Simulation summary

compound, space group, case, theory, V/N [Å3/atom]
W2CoNi, Fm-3m, at 6 GPa, DFT (LDA), 12.5
LaLuAl2O6, Pm, -, DFT-PBE, 12.5